Computed values

TaZnGaMg [I-4m2, tetragonal] by DFT-r2SCAN → basal-plane resistivity scaling figure of merit (ρ<sub>0λ</sub>) 13.47 10⁻¹⁶ Ω m², ρ<sub>0λ</sub> along c 8.310 10⁻¹⁶ Ω m²
ScPtCd [I4mm, tetragonal], in the ScPtAu lattice by DFT-PBEsol → basal-plane resistivity scaling figure of merit (ρ<sub>0λ</sub>) 15.12 10⁻¹⁶ Ω m², ρ<sub>0λ</sub> along c 39.53 10⁻¹⁶ Ω m²
Ta2MoWC2 [P3m1] by DFT-PBEsol → basal-plane resistivity scaling figure of merit (ρ<sub>0λ</sub>) 11.07 10⁻¹⁶ Ω m², ρ<sub>0λ</sub> along c 11.21 10⁻¹⁶ Ω m², VRH Poisson's ratio 0.260, polycrystalline longitudinal sound velocity 5.957 km s⁻¹, polycrystalline transverse sound velocity 3.391 km s⁻¹, elastic Debye temperature θ<sub>D</sub> 478.1 K
ZrRh2Pd [P4/mmm], on the lattice of TiRh2Pd by DFT-PBEsol → basal-plane resistivity scaling figure of merit (ρ<sub>0λ</sub>) 7.358 10⁻¹⁶ Ω m², ρ<sub>0λ</sub> along c 8.224 10⁻¹⁶ Ω m²
AgCu [R-3m, rhombohedral], in the PtCu lattice by DFT-PBEsol → basal-plane resistivity scaling figure of merit (ρ<sub>0λ</sub>) 7.262 10⁻¹⁶ Ω m², ρ<sub>0λ</sub> along c 7.622 10⁻¹⁶ Ω m²
AuAg [R-3m, rhombohedral] by DFT-r2SCAN → basal-plane resistivity scaling figure of merit (ρ<sub>0λ</sub>) 8.295 10⁻¹⁶ Ω m², ρ<sub>0λ</sub> along c 9.870 10⁻¹⁶ Ω m²
LaRhGe [P-6m2, hexagonal], in the LaNiGe lattice by DFT-PBEsol → basal-plane resistivity scaling figure of merit (ρ<sub>0λ</sub>) 11.46 10⁻¹⁶ Ω m², ρ<sub>0λ</sub> along c 12.99 10⁻¹⁶ Ω m²
fluorite-type PtGa<sub>2</sub> [Fm-3m, cubic], +2% uniaxial deformation along [001] by DFT-PBEsol → basal-plane resistivity scaling figure of merit (ρ<sub>0λ</sub>) 8.332 10⁻¹⁶ Ω m², ρ<sub>0λ</sub> along c 7.527 10⁻¹⁶ Ω m², elastic strain energy 0.851 meV per atom, axial stress under uniaxial loading (tensile positive) 0.767 GPa
ZnSi<sub>3</sub> [P-6m2, hexagonal] by DFT-r2SCAN → basal-plane resistivity scaling figure of merit (ρ<sub>0λ</sub>) 4.699 10⁻¹⁶ Ω m², ρ<sub>0λ</sub> along c 6.150 10⁻¹⁶ Ω m²
LaO<sub>2</sub> [I4/mmm, tetragonal] by DFT-PBEsol → basal-plane resistivity scaling figure of merit (ρ<sub>0λ</sub>) 147.2 10⁻¹⁶ Ω m², ρ<sub>0λ</sub> along c 4.034 10⁻¹⁶ Ω m²
La<sub>2</sub>ScAg [P4mm, tetragonal] by N12 → basal-plane resistivity scaling figure of merit (ρ<sub>0λ</sub>) 11.84 10⁻¹⁶ Ω m², ρ<sub>0λ</sub> along c 14.07 10⁻¹⁶ Ω m²
Ta2Ir [I4/mmm], on the lattice of Zr2Ir by DFT-PBEsol → basal-plane resistivity scaling figure of merit (ρ<sub>0λ</sub>) 7.317 10⁻¹⁶ Ω m², ρ<sub>0λ</sub> along c 10.07 10⁻¹⁶ Ω m²
LaYS<sub>2</sub> [R-3m, rhombohedral] by SOGGA → basal-plane resistivity scaling figure of merit (ρ<sub>0λ</sub>) 12.67 10⁻¹⁶ Ω m², ρ<sub>0λ</sub> along c 11.37 10⁻¹⁶ Ω m²
Si<sub>3</sub>C [R3m, rhombohedral], 7.5 GPa by DFT-r2SCAN (remark: doubtful: the k-mesh, or the interpolation on it, may be too coarse) → basal-plane resistivity scaling figure of merit (ρ<sub>0λ</sub>) 14.17 10⁻¹⁶ Ω m², ρ<sub>0λ</sub> along c 18.38 10⁻¹⁶ Ω m²
HfZr3Pd2 [P4mm] by DFT-PBEsol → basal-plane resistivity scaling figure of merit (ρ<sub>0λ</sub>) 11.98 10⁻¹⁶ Ω m², ρ<sub>0λ</sub> along c 15.01 10⁻¹⁶ Ω m², VRH Poisson's ratio 0.332, polycrystalline longitudinal sound velocity 4.667 km s⁻¹, polycrystalline transverse sound velocity 2.341 km s⁻¹, elastic Debye temperature θ<sub>D</sub> 291.6 K
W [Im-3m, cubic], under uniaxial strain of +1% in the [111] direction, other dimensions fixed by r2SCAN+rVV10 → basal-plane resistivity scaling figure of merit (ρ<sub>0λ</sub>) 8.751 10⁻¹⁶ Ω m², ρ<sub>0λ</sub> along c 8.833 10⁻¹⁶ Ω m², elastic strain energy 2.229 meV per atom, axial stress under uniaxial loading (tensile positive) 4.658 GPa
Mo<sub>2</sub>RhNi [P4/mmm, tetragonal] by DFT-r2SCAN → basal-plane resistivity scaling figure of merit (ρ<sub>0λ</sub>) 8.302 10⁻¹⁶ Ω m², ρ<sub>0λ</sub> along c 10.07 10⁻¹⁶ Ω m²
L11 PdAg by r2SCAN+D3(BJ)-ATM → basal-plane resistivity scaling figure of merit (ρ<sub>0λ</sub>) 8.169 10⁻¹⁶ Ω m², ρ<sub>0λ</sub> along c 13.44 10⁻¹⁶ Ω m²
Ba<sub>2</sub>SrCa [P4mm, tetragonal] by DFT-PBEsol → basal-plane resistivity scaling figure of merit (ρ<sub>0λ</sub>) 45.89 10⁻¹⁶ Ω m², ρ<sub>0λ</sub> along c 42.06 10⁻¹⁶ Ω m², VRH Poisson's ratio 0.273
TiAuAl [I4mm, tetragonal] by DFT-r2SCAN → basal-plane resistivity scaling figure of merit (ρ<sub>0λ</sub>) 13.87 10⁻¹⁶ Ω m², ρ<sub>0λ</sub> along c 12.76 10⁻¹⁶ Ω m²
CaLaTeSe [R3m, rhombohedral] by DFT-r2SCAN → basal-plane resistivity scaling figure of merit (ρ<sub>0λ</sub>) 20.43 10⁻¹⁶ Ω m², ρ<sub>0λ</sub> along c 29.50 10⁻¹⁶ Ω m²
ZrNb<sub>2</sub>W [P4/mmm, tetragonal] by DFT-r2SCAN → basal-plane resistivity scaling figure of merit (ρ<sub>0λ</sub>) 5.323 10⁻¹⁶ Ω m², ρ<sub>0λ</sub> along c 9.989 10⁻¹⁶ Ω m²
Ba<sub>2</sub>CuAu [R3m, rhombohedral], in the Ba<sub>2</sub>CuZn lattice by DFT-r2SCAN → basal-plane resistivity scaling figure of merit (ρ<sub>0λ</sub>) 41.09 10⁻¹⁶ Ω m², ρ<sub>0λ</sub> along c 35.29 10⁻¹⁶ Ω m²
Sc<sub>2</sub>AsSe [R-3m, rhombohedral] by DFT-r2SCAN → basal-plane resistivity scaling figure of merit (ρ<sub>0λ</sub>) 13.93 10⁻¹⁶ Ω m², ρ<sub>0λ</sub> along c 18.28 10⁻¹⁶ Ω m²
VTiCN [R3m, rhombohedral] by rev-vdW-DF2 → basal-plane resistivity scaling figure of merit (ρ<sub>0λ</sub>) 8.116 10⁻¹⁶ Ω m², ρ<sub>0λ</sub> along c 14.35 10⁻¹⁶ Ω m²
Hf<sub>2</sub>Zr<sub>3</sub>Rh [R-3m, rhombohedral] by DFT-PBEsol → basal-plane resistivity scaling figure of merit (ρ<sub>0λ</sub>) 15.69 10⁻¹⁶ Ω m², ρ<sub>0λ</sub> along c 10.05 10⁻¹⁶ Ω m², VRH Poisson's ratio 0.323, polycrystalline longitudinal sound velocity 4.371 km s⁻¹, polycrystalline transverse sound velocity 2.235 km s⁻¹, elastic Debye temperature θ<sub>D</sub> 271.8 K
Pt<sub>4</sub>GaSi [P4/mmm, tetragonal] by DFT-PBEsol → basal-plane resistivity scaling figure of merit (ρ<sub>0λ</sub>) 17.60 10⁻¹⁶ Ω m², ρ<sub>0λ</sub> along c 16.84 10⁻¹⁶ Ω m², VRH Poisson's ratio 0.341, polycrystalline longitudinal sound velocity 4.526 km s⁻¹, polycrystalline transverse sound velocity 2.222 km s⁻¹, elastic Debye temperature θ<sub>D</sub> 297.0 K
YAg2 [I4/mmm] by DFT-PBEsol → basal-plane resistivity scaling figure of merit (ρ<sub>0λ</sub>) 15.00 10⁻¹⁶ Ω m², ρ<sub>0λ</sub> along c 17.79 10⁻¹⁶ Ω m²
MgScAuPt [P4mm, tetragonal], in the MgScIrPt lattice by DFT-r2SCAN → basal-plane resistivity scaling figure of merit (ρ<sub>0λ</sub>) 9.765 10⁻¹⁶ Ω m², ρ<sub>0λ</sub> along c 7.805 10⁻¹⁶ Ω m²
YNbP<sub>2</sub> [R-3m, rhombohedral] by DFT-r2SCAN → basal-plane resistivity scaling figure of merit (ρ<sub>0λ</sub>) 17.73 10⁻¹⁶ Ω m², ρ<sub>0λ</sub> along c 26.72 10⁻¹⁶ Ω m²
CuIr2 [P-3m1] by DFT-r2SCAN → basal-plane resistivity scaling figure of merit (ρ<sub>0λ</sub>) 5.939 10⁻¹⁶ Ω m², ρ<sub>0λ</sub> along c 6.308 10⁻¹⁶ Ω m²
HfRhCuSi<sub>2</sub> [I-4m2, tetragonal] by DFT-PBEsol → basal-plane resistivity scaling figure of merit (ρ<sub>0λ</sub>) 16.98 10⁻¹⁶ Ω m², ρ<sub>0λ</sub> along c 16.23 10⁻¹⁶ Ω m², VRH Poisson's ratio 0.338, polycrystalline longitudinal sound velocity 5.451 km s⁻¹, polycrystalline transverse sound velocity 2.697 km s⁻¹, elastic Debye temperature θ<sub>D</sub> 371.0 K